DFT results

Sc2AlGaN4 (Cm)
functional: DFT (r2SCAN)
remark: doubtful: it includes the strain energy of another functional's geometry
excess enthalpy over a mechanical mixture of C2/m ScAlN<sub>2</sub> and C2/m ScGaN<sub>2</sub>: 3.206 meV per atom